DFT results

We ran r²SCAN+rVV10 on HfTi4S4Se6 (P3m1) (remark: doubtful: it includes the strain energy of another functional's geometry) and found that its formation energy per atom is -1.44 eV/atom. When Mg1 S2 Te4 Zn5 (#156) is calculated with MACE-MPA-0 (machine-learned potential), the formation energy per atom is -0.59 eV/atom. When W3MoRh2 intermetallic (#42) is calculated with BEEF-vdW, the formation energy per atom is 0.19 eV/atom. When cesium lithium tin fluoride (CsLiSnF6) (#149) is calculated with DFT (r2SCAN), the formation energy per atom is -2.98 eV/atom. When strontium calcium arsenide (Sr7CaAs4) (#12) is calculated with hybrid DFT (HSE06), the formation energy per atom is -0.99 eV/atom. We ran DFT (PBEsol) on AuPdSn intermetallic (#129) and found that its formation energy per atom is -0.35 eV/atom. We ran DFT (PBEsol) on AgSnBi intermetallic (#216) and found that its formation energy per atom is 0.03 eV/atom. We ran HSE06+D3(BJ) on S2 Se4 Ta2 W1 (#8) and found that its formation energy per atom is -0.98 eV/atom.